Calculated properties

| compound | symmetry | system | theory | remark | result |
|---|---|---|---|---|---|
| AlN | - | oxygen–silicon complex (O_N–Si_Al), charge +1, spin 1/2, about Cs symmetry, nucleus: Al with 4 N at 1.88 to 1.91 Å, 2.99 Å from the atom with the most spin, mean of 2 alike | r2SCAN on HSE06 geometries | this charge is never the stable one; the isotropic part lacks core polarization | isotropic ²⁷Al hyperfine coupling a 6.44 MHz; axial ²⁷Al hyperfine coupling b (A∥ = a + 2b) 1.16 MHz |
| Si:Mn (Fd-3m, 3.12 at.% substitutional, N_Mn = 1.5×10²¹ cm⁻³) | - | non-SOC calculation, ordered array of neutral impurities, host at its undoped r2SCAN lattice constants | r2SCAN | not checked against measurements; its carriers are neither clearly free nor bound; the valence band edge is ill-defined | computed mean energy of the lowest majority-spin impurity band in the gap (above the valence band edge) 0.13 eV; computed bottom of the lowest majority-spin impurity band in the gap (above the valence band edge) -0.09 eV; computed top of the lowest majority-spin impurity band in the gap (above the valence band edge) 0.90 eV; filling of the lowest majority-spin impurity band in the gap 79 %; share on Mn of the lowest majority-spin impurity band in the gap 35 %; share on Mn's neighbors of the lowest majority-spin impurity band in the gap 29 % |
| amorphous Ga2O3 with an O vacancy | - | model 4 (180 atoms/cell) | HISS + transition-state theory with r2SCAN prefactors | a learned potential made the glass; not checked against measurements; corrected for the glass's own relaxation; a lower path may be missing | log10 of the defect's diffusivity in cm²/s (charge +2, at 100 °C) -23.5; log10 of the defect's diffusivity in cm²/s (charge +2, at 200 °C) -18.8; log10 of the defect's diffusivity in cm²/s (charge +2, at 300 °C) -15.7; log10 of the defect's diffusivity in cm²/s (charge +2, at 400 °C) -13.6 |
| the reactant complex of the gas-phase protolysis MoO2(acac)2 + CH3CH(CH3)OH → MoO2(CH3CH(CH3)O)(acac) + Hacac | - | singlet; Hacac: acetylacetone (enol), acac: acetylacetonate | ωB97X-D3(BJ) | - | Mo-O distance (bond that the reaction breaks) 2.00 Å; Mo-O Mayer bond order (bond that the reaction breaks) 0.87; H-O distance (bond that the reaction breaks) 0.97 Å; H-O Mayer bond order (bond that the reaction breaks) 0.95; Mo-O distance (bond that the reaction forms) 4.23 Å; Mo-O Mayer bond order (bond that the reaction forms) 0.00 |
| clean m-ZrO2(-111) surface with an adsorbed W_4 cluster | - | lowest-energy geometry found, no chemical reaction with the support | r2SCAN+rVV10 | this method missed its lab check; rests on an intact structure that is metastable against reacting with the surface | binding energy per atom against isolated adatoms (positive if bound) 2.69 eV; energy to detach one atom as an isolated adatom 4.14 eV; energy to split into adsorbed clusters of 2 and 2 atoms 4.82 eV |
| product complex of the gas-phase silylation Rh(Me-amd)(CO)2 + Si2H6 → Rh(SiH3)(CO)2 + SiH3N(C(CH3)(NCH3))(CH3) | - | singlet; Me-amd: N,N'-dimethylacetamidinate | ωB97X-D3(BJ) | - | entropy at 298 K and 1 bar relative to the separated reactants -173.4 J/(mol K); Rh-Si distance (additional bond between the two reactants) 2.98 Å; Rh-Si Mayer bond order (additional bond between the two reactants) 0.18; C-Si distance (additional bond between the two reactants) 2.79 Å; C-Si Mayer bond order (additional bond between the two reactants) 0.16; total Hirshfeld charge on the first reactant's atoms 0.14 e |
| Si | - | copper in an interstitial position (Cu_i), charge 0, spin 1/2, about Td symmetry, nucleus: Si with 4 Si at 2.35 to 2.36 Å, 4.78 Å from the atom with the most spin, mean of 4 alike | HSE06 | probably depends on the cell's size | net spin on the atom (in its Voronoi cell) 0.027 electrons; net s spin on the atom (in its PAW sphere) 0.007 electrons; net p spin on the atom (in its PAW sphere) 0.007 electrons |
| N on Te's site beside N on Te's site in the same plane in free-standing monolayer 2H-MoTe2 | - | - | dielectric-dependent range-separated hybrid r2SCAN | such values missed their lab check | transition level above valence band (+1/0) 0.18 eV; transition level below conduction band (+1/0) 1.72 eV; transition level relative to the vacuum level (+1/0) -5.22 eV; transition level above valence band (0/-1) 1.11 eV; transition level below conduction band (0/-1) 0.79 eV; transition level relative to the vacuum level (0/-1) -4.29 eV |
| protonolysis reaction WCl3F2(g) + HF(g) → WCl2F3(g) + HCl(g) | - | - | transition-state theory with Eckart tunneling on CCSD(T)//ωB97X-D3(BJ) | the same calculation in ωB97M-V missed its lab check on rates; overstated, as the saddle lies below the reactants; strong spin-orbit coupling is left out; its basis overbinds saddles with such heavy atoms, so the barrier is probably too low | log10 of the rate constant in cm³ molecule⁻¹ s⁻¹ (100 °C, high-pressure limit) -11.5; log10 of the rate constant in cm³ molecule⁻¹ s⁻¹ (200 °C, high-pressure limit) -11.9; log10 of the rate constant in cm³ molecule⁻¹ s⁻¹ (300 °C, high-pressure limit) -12.1; log10 of the rate constant in cm³ molecule⁻¹ s⁻¹ (400 °C, high-pressure limit) -12.2 |
| surface reaction RhH(PF3)4(ads) → RhH(PF3)3(ads) + PF3(ads) on Rh(111) at an initial PF3 coverage of 1.9 nm⁻² | - | A = 1.57 nm² | harmonic transition-state theory on RPBE//rev-vdW-DF2 | may be too fast, as any rise to the separated fragments isn't counted | log10 of the reaction probability per collision from the gas (300 °C, if the layer doesn't block it) -17.2 |
| reaction Ni(CH2CHCH2)(Cp)* → Ni(cyclo[CCHCHCHCH])(CH2CHCH2)* + H* on Al/Ni-terminated NiAl(110) precovered with 22.4 Ni per nm² | - | A = 0.94 nm² | r2SCAN+rVV10//rev-vdW-DF2 | the same calculation in rev-vdW-DF2 missed its lab check on clean surfaces' barriers; the barrier may be too high, as the path starts above the reactants' lowest state; may include the slab's own magnetism; only an estimate, as no saddle converged | energy of the transition state relative to the gas-phase reactant -2.49 eV |
| In-Zn-O in the amorphous phase (In:Zn at. ratio 1:3) | - | O vacancy holding one H (charge +1) | r2SCAN | not checked against measurements; a learned potential made the glass; with the core hole its sign may differ; some sites aren't minima in HSE06; some sites include a lasting rearrangement of the glass | scatter (1σ) of the initial-state O 1s binding-energy shift (among 21 sites, each averaged over the O within 4 Å of the defect, relative to the same atoms without it) 0.05 eV |
| adsorbed NH3 on the Al/Ru-terminated (110) surface of RuAl | - | A = 1.01 nm² | rev-vdW-DF2 | - | work function (7.9 per nm²) 2.62 eV; mean Bader charge per adsorbate (7.9 per nm²) -0.06 e |
| extra O atom at an interstitial site near the amorphous HfO2/amorphous InGaZnO4 interface | - | a-InGaZnO4, 0.7 Å from interface 2, neighbours 1 Hf + 1 In + 1 O at q = +1, 2 Hf + 1 In at q = -2 | HSE06 | one site in one model; this method missed its lab check | isotropic O-17 hyperfine coupling of the atom with the most spin (charge state +1) -45.3 MHz |
| Ni2Al3 | P-3m1 | free-standing 1.06 nm diameter [0001] nanowire, 32 atoms per repeat, as Al19Ni13, 300 K, current along the wire | r2SCAN | not checked against measurements | ballistic conductance 8.60 G₀; ballistic conductance per cross-sectional area 0.751 ×10¹⁵ S/m²; ratio to the bulk's ballistic conductance per area 1.76; ratio to the bulk's conductivity (at the same constant relaxation time) 1.16 |
| amorphous 2:3:1 indium-gallium-zinc oxide | - | 102 O atoms, quenched sample no. 7, free of defects | r2SCAN | not checked against measurements; a learned potential made the glass | mean initial-state O 1s binding-energy shift (of the 3 bonded to 2 Ga, relative to the mean of all) -0.41 eV; mean initial-state O 1s binding-energy shift (of the 11 bonded to 2 Ga and 1 Zn, relative to the mean of all) -0.16 eV; mean initial-state O 1s binding-energy shift (of the 5 bonded to 3 Ga, relative to the mean of all) 0.31 eV; mean initial-state O 1s binding-energy shift (of the 11 bonded to 2 In and 1 Ga, relative to the mean of all) -0.13 eV; mean initial-state O 1s binding-energy shift (of the 4 bonded to 2 In and 2 Ga, relative to the mean of all) 0.46 eV; mean initial-state O 1s binding-energy shift (of the 6 bonded to 2 In, 1 Ga and 1 Zn, relative to the mean of all) -0.01 eV |
| α-cristobalite-type SiO2(101) with a surface NH2 concentration of 4.9 × 10¹⁸ m⁻² | - | surface N atom (bonded to H and Si, and to Si of the adsorbate; donating an H bond to N; level with the adsorbate-free surface's top heavy atom) beside the adsorbed product of the step N-H* + Si2Cl6 → N-Si(SiCl3)Cl2* + HCl (SiCl3 = trichlorosilyl), coverage 0.61 × 10¹⁴ cm⁻² | HSE06 ΔSCF on r2SCAN+rVV10 geometries | its lab check passed, but had no case like this; one of several forms of this termination; the surface is metastable, as it has a lower form; the product may have lower forms | core-level N 1s binding energy (from the vacuum level of the adsorbate-free surface, calibrated to one measured line) 402.73 eV |
| protonolysis reaction Nb(CH3)3Cl2(g) + HCOOH(g) → Nb(HCOO)(CH3)3Cl(g) + HCl(g) | - | - | PBE0-D3(BJ)//ωB97X-D3(BJ) | the same calculation in ωB97M-V missed its lab check on activation energies; the saddle lies below the separated products | activation enthalpy at 298 K (from separated reactants, singlet path) 2.6 kJ/mol |
| Ga-Zn-O in the amorphous phase (Ga:Zn at. ratio 1:1) | - | O atom (of those within 4 Å) whose 1s level changes most at interstitial H (charge -1) | r2SCAN | such values missed their lab check; a learned potential made the glass; some sites aren't minima in HSE06; some sites include a lasting rearrangement of the glass; most sites probably have a lower form | size of the quadrupole coupling C_Q of ¹⁷O (mean over 34 sites) 3.91 MHz; size of the quadrupole coupling C_Q of ¹⁷O (lowest of 34 sites) 1.77 MHz; size of the quadrupole coupling C_Q of ¹⁷O (highest of 34 sites) 5.65 MHz; scatter (1σ) of the size of the quadrupole coupling C_Q of ¹⁷O (over 34 sites) 1.07 MHz; size of the quadrupole coupling C_Q of ¹⁷O (mean over the 9 sites where it's bonded to 2 Ga and 1 Zn) 4.79 MHz; size of the quadrupole coupling C_Q of ¹⁷O (mean over the 6 sites where it's bonded to 2 Ga and 2 Zn) 3.05 MHz |
| monoclinic HfO2 | - | silicon–lithium complex (Si_Hf–Li_i), charge 0, spin 1/2, about C1 symmetry, nucleus: Li with 5 O at 1.90 to 2.21 Å, 1 Si at 2.36 Å and 4 Hf at 2.63 to 2.80 Å, part of the defect, 2.36 Å from the atom with the most spin | HSE06 | this charge is never the stable one | principal ⁷Li hyperfine value (smallest in size) 23.1 MHz; principal ⁷Li hyperfine value (middle in size) 23.3 MHz; principal ⁷Li hyperfine value (largest in size) 39.7 MHz |
| YAl3N4 | Cm | Bi on Al's site, an ordered alloy, on the 2a site with 4 N neighbours at a mean 1.96 Å | r2SCAN | - | local moment on the Bi atom (charge -1, in its PAW sphere) 0.28 μB |
| NbN | P-6m2, #187 | gallium diffusing by the vacancy mechanism, Nb-substitutional, in a pair with V_Nb, rich limits at Δμi = 0 or zero vacancy formation energy, whichever is reached first, without other compounds | r2SCAN | this method missed its lab check; diffusion in real samples may be far faster | activation energy of diffusion with equilibrium vacancies (Nb-rich) 5.78 eV; activation energy of diffusion with equilibrium vacancies (N-rich) 3.12 eV |
| first transition state in the aqueous cleavage of the Si-N bond of Si(OPO(OH)2)(OH)2-NHSiH3 (a cluster model of nitride in phosphoric acid) by H2PO4⁻ | - | 3 further explicit waters, etchant at 1 mol/L, associative path; at this point: Si-O forms | ωB97M-V/SMD//B3LYP-D4 | - | Si-N Wiberg bond order (bond to the leaving group) 0.54; intrinsic atomic orbital charge on the central Si 1.89 e; intrinsic atomic orbital charge on the leaving N -0.96 e; Si-O Wiberg bond order (forming bond) 0.15 |
| a-HfOF2 | - | ligand transfer F* + AlCl(CH3)2 → Cl* + AlF(CH3)2, which hands Cl to a top Hf atom (originally bonded to 6 F), cell area 1.39 nm² | transition-state theory on ωB97M-V//r2SCAN+rVV10 | r2SCAN+rVV10 missed its lab check on barriers; a lower path may exist; one site of one small amorphous model; the barrier may be largely the molecule's release from another site; the products lie above the transition state | log10 of the rate constant of crossing the barrier in s⁻¹ (from the adsorbed state, 150 °C) -1.0; log10 of the rate constant of crossing the barrier in s⁻¹ (from the adsorbed state, 250 °C) 1.4; log10 of the rate constant of crossing the barrier in s⁻¹ (from the adsorbed state, 350 °C) 3.0 |